CH3O on Mo(110) in the presence of preadsorbed acac (2.3 ligands/nm²), 1.75 nm² cell, acac: acetylacetonate by rev-vdW-DF2 (remark: this method missed its lab check on clean surfaces; the layer has a lower arrangement that the search missed; the clean surface's cell may differ in width) => adsorption energy relative to that on the clean surface (positive = destabilized) 0.20 eV
N/Rh(110) (single adatom) by RPBE (remark: not checked against measurements) => Ead, free-atom reference (negative for exothermic adsorption) -5.045 eV
a-In–Ga–Zn–O with cation ratio In:Ga:Zn = 1:3:2, In atom (neighbours O at 2.03, 2.07, 2.19, 2.22 and 2.27 Å; nearest metal Ga at 3.05 Å; 2.29 Å from the defect) at an O vacancy (charge +2; the missing O was bonded to 2 In, 1 Ga and 1 Zn; nearest metals Zn at 2.2 Å, In at 2.3 Å, In at 2.3 Å, Ga at 2.9 Å and Ga at 3.2 Å) by r²SCAN (remark: not checked against measurements; a learned potential made the glass; without the cell's charged background, about 0.2 eV higher per unit of positive charge; with the core hole its sign may differ) => initial-state In 1s core-level binding energy shift relative to the In average in the defect-free film 0.41 eV, initial-state contribution to the In 1s binding energy shift, referenced to the same atom with no defect present 0.72 eV
monoclinic HfO2 (P21/c), Si on Hf's site next to Si on Hf's site, net spin 1 μB at charge +1 and 0 μB at charge 0 by DD-r2SCAN (remark: such barriers missed their lab check, and real ones can be far lower) => classical electron trapping barrier from configuration-coordinate potential energy curves, defect charge +1 before capture 1.24 eV